Calculated properties

We ran SevenNet-l3i5 (machine-learned potential) on barium strontium tin oxide (BaSrSnO<sub>4</sub>) (Cmc2<sub>1</sub>) and found that its cell volume per atom is 16.3 A^3/atom.
We ran DFT (LDA) on Si4CGe3 (Cm) and found that its cell volume per atom is 17.5 A^3/atom.
We ran DFT-r2SCAN on scandium chromium hydride (Sc<sub>2</sub>CrH<sub>6</sub>) (Fm-3m) and found that its cell volume per atom is 7.8 A^3/atom.
When Mo3MnGa2C2 (P3m1) is calculated with DFT-r2SCAN, the cell volume per atom is 12.8 A^3/atom.